Q: What does r²SCAN give for a PrPd₂Si₂(001) slab (I4/mmm, No. 139) (top layer a half layer of Pr, then Si)?
A: The azimuthally averaged tensile surface stress is 1.0 N/m.

Task: estimate the r²SCAN result for the neutral $\mathrm{V_{Ga}}$ defect in Sr$_3$Ga$_2$O$_6$ (I4/mmm) (Ga-rich conditions).
Answer: energy of formation 7.17 eV